Simulation summary

[r2SCAN meta-GGA] vanadium aluminum carbide V2AlC (space group P63/mmc), vacancy-assisted Mn migration, Al-site substitutional–vacancy pair, vacancy also on the Al site: local magnetic moment on Mn in the transition state = 3.56 μB, saddle-point relaxation volume = 1.6 Å³, shortest Mn-Al interatomic distance at the saddle point = 2.47 Å, shortest Mn-V interatomic distance at the saddle point = 2.48 Å
[r2SCAN meta-GGA] Rh (space group Fm-3m), Mn_Rh-O_i pair, separated by 4.19 Å, 1 host atom adjacent to both, 4 Rh around O, 108-site supercell: atomic magnetic moment of manganese = 3.66 μB, atomic magnetic moment of oxygen = 0.01 μB
[r2SCAN meta-GGA] Cu (space group Fm-3m), pair of substitutional Mn and S atoms on the Cu sublattice, 108-site cell, d_pair = 3.60 Å, site-to-site distance 3.57 Å, 4 host neighbors in common: atomic magnetic moment of manganese = 3.94 μB, atomic magnetic moment of sulfur = 0.01 μB
[r2SCAN meta-GGA] Mo (space group Im-3m), Mn_Mo-N_i pair, 108-site supercell, pair separation 1.85 Å, 4 common host neighbors, N coordinated by 5 Mo (remark: the functionals find different magnetic states; this functional magnetizes the host in some of these cells, perhaps spuriously): atomic magnetic moment of manganese = 3.00 μB, atomic magnetic moment of nitrogen = 0.03 μB
[PBEsol on r2SCAN geometries] VN (space group P-6m2), Mn migration by the vacancy mechanism, on V's site, paired with a vacancy of V: local magnetic moment on Mn in the most stable configuration = 1.67 μB
[DFT (PBEsol)] W (space group Im-3m), Mn impurity on the (110) surface, unreconstructed vicinal (5 4 -1) surface, steps along [1-11], terrace width 11.6 Å, one Mn per 8.2 Å of step length, Mn substituting for a step-edge W atom: atomic magnetic moment of manganese = 2.2 μB
[optB86b-vdW on r2SCAN geometries] TiB2 (space group P6/mmm), Mn migration by the vacancy mechanism, on Ti's site, paired with a vacancy of Ti: local magnetic moment on Mn in the transition state = 1.73 μB
[r2SCAN meta-GGA] intermetallic CuAl2 (space group I4/mcm), Mn_Cu–Mn_Cu defect pair, θ-phase, 96 lattice sites per supercell, pair distance 4.31 Å on sites nominally 4.24 Å apart, sharing 2 host neighbours, AFM-coupled moments (remark: the functionals find different magnetic states): atomic magnetic moment of manganese = 2.82 μB